Simulation summary

PBE predicts that ordered Na0.5Li0.5Ta0.5Nb0.5O3 (C2) (remark: doubtful: the cell and its end members may not have kept one structure) has a mixing enthalpy with respect to C2 Li2TaNbO6 and C2 Na2TaNbO6 of -3.284 meV per atom.